{"formula": "Cu10Te4S13", "sg": "Cm, #8", "case": "self-localized electron", "xc": "r²SCAN", "remark": "no self-trapped carrier was found", "self-trapping energy E_ST [eV]": 0.00}
{"formula": "Zn4Se3S", "sg": "R3m, #160", "case": "hole trapped by its own lattice distortion", "xc": "r²SCAN", "remark": "no self-trapped carrier was found", "self-trapping energy E_ST [eV]": 0.00}
{"formula": "anti-Ruddlesden-Popper Ca4Sb2O", "case": "self-localized electron", "xc": "r²SCAN+rVV10", "remark": "no self-trapped carrier was found", "self-trapping energy E_ST [eV]": 0.00}
{"formula": "InAlN2", "sg": "Pna21, #33", "case": "self-localized electron", "xc": "r²SCAN", "remark": "no self-trapped carrier was found", "self-trapping energy E_ST [eV]": 0.00}
{"formula": "Sn3F8", "sg": "P21/c, #14", "case": "self-localized electron", "xc": "r²SCAN+rVV10", "self-trapping energy E_ST [eV]": 1.23, "level position below the CBM [eV]": 3.00, "lattice distortion energy [eV]": 1.77, "hopping barrier [eV]": 0.63}
{"formula": "Ba2SrAs4", "sg": "Fdd2, #43", "case": "hole trapped by its own lattice distortion", "xc": "r²SCAN+rVV10", "remark": "no self-trapped carrier was found", "self-trapping energy E_ST [eV]": 0.00}
{"formula": "NH4CsF2", "sg": "Pnma", "case": "self-trapped electron", "xc": "r²SCAN", "self-trapping energy E_ST [eV]": 0.50, "level position below the CBM [eV]": 6.09, "lattice distortion energy [eV]": 5.59}
{"formula": "Rb2Li14Pb3O14", "sg": "Immm, #71", "case": "hole trapped by its own lattice distortion", "xc": "r²SCAN", "self-trapping energy E_ST [eV]": 0.61, "trap level above the valence band edge [eV]": 1.68, "lattice distortion energy [eV]": 1.07, "hopping barrier [eV]": 0.15}
{"formula": "MgZn3Se4", "sg": "P-43m, #215", "case": "hole trapped by its own lattice distortion", "xc": "r²SCAN", "remark": "no self-trapped carrier was found", "self-trapping energy E_ST [eV]": 0.00}
{"formula": "ullmannite-type IrSbSe", "case": "hole trapped by its own lattice distortion", "xc": "r²SCAN", "remark": "no self-trapped carrier was found", "self-trapping energy E_ST [eV]": 0.00}
{"formula": "TlBiTe2", "sg": "R-3m", "case": "self-trapped electron", "xc": "r²SCAN+rVV10", "remark": "no self-trapped carrier was found", "self-trapping energy E_ST [eV]": 0.00}
{"formula": "Ge(TeO3)2", "sg": "P21/c, #14", "case": "self-localized electron", "xc": "r²SCAN", "self-trapping energy E_ST [eV]": 0.77, "level position below the CBM [eV]": 2.72, "lattice distortion energy [eV]": 1.95, "hopping barrier [eV]": 0.39}
{"formula": "CdAlAsSe", "sg": "R3m", "case": "self-trapped hole", "xc": "r²SCAN+rVV10", "remark": "no self-trapped carrier was found", "self-trapping energy E_ST [eV]": 0.00}
{"formula": "CoPSe", "sg": "Pbca, #61", "case": "hole trapped by its own lattice distortion", "xc": "r²SCAN", "remark": "no self-trapped carrier was found", "self-trapping energy E_ST [eV]": 0.00}
{"formula": "K4Na2Si6O15", "sg": "C2/c, #15", "case": "hole trapped by its own lattice distortion", "xc": "r²SCAN", "self-trapping energy E_ST [eV]": 1.21, "trap level above the valence band edge [eV]": 2.73, "lattice distortion energy [eV]": 1.52, "hopping barrier [eV]": 0.50}
{"formula": "BaHfSi3O9", "sg": "P-6c2, #188", "case": "hole trapped by its own lattice distortion", "xc": "r²SCAN", "self-trapping energy E_ST [eV]": 0.79, "trap level above the valence band edge [eV]": 2.19, "lattice distortion energy [eV]": 1.40, "hopping barrier [eV]": 0.19}
{"formula": "MgHg2Se3", "sg": "Imm2", "case": "self-trapped electron", "xc": "r²SCAN+rVV10", "remark": "no self-trapped carrier was found", "self-trapping energy E_ST [eV]": 0.00}
{"formula": "AgBO2", "sg": "Cc, #9", "case": "hole trapped by its own lattice distortion", "xc": "r²SCAN", "remark": "no self-trapped carrier was found", "self-trapping energy E_ST [eV]": 0.00}
{"formula": "Sr2NbN3", "sg": "C2/c, #15", "case": "hole trapped by its own lattice distortion", "xc": "r²SCAN", "self-trapping energy E_ST [eV]": 0.11, "trap level above the valence band edge [eV]": 0.53, "lattice distortion energy [eV]": 0.42}
{"formula": "Sr4Ta2O9", "sg": "P63/m, #176", "case": "self-localized electron", "xc": "r²SCAN", "self-trapping energy E_ST [eV]": 0.85, "level position below the CBM [eV]": 2.17, "lattice distortion energy [eV]": 1.32}
{"formula": "zinc-blende GeSi", "case": "self-localized electron", "xc": "r²SCAN", "remark": "no self-trapped carrier was found", "self-trapping energy E_ST [eV]": 0.00}
{"formula": "sodalite-type Ca4Al6O13", "case": "hole trapped by its own lattice distortion", "xc": "r²SCAN", "self-trapping energy E_ST [eV]": 1.01, "trap level above the valence band edge [eV]": 2.11, "lattice distortion energy [eV]": 1.10}
{"formula": "BaZn2(PO4)2", "sg": "P21/c", "case": "self-trapped electron", "xc": "r²SCAN", "self-trapping energy E_ST [eV]": 0.06, "level position below the CBM [eV]": 2.18, "lattice distortion energy [eV]": 2.12}
{"formula": "Bi3ScO6", "sg": "R-3, #148", "case": "self-localized electron", "xc": "r²SCAN", "self-trapping energy E_ST [eV]": 0.30, "level position below the CBM [eV]": 1.66, "lattice distortion energy [eV]": 1.36}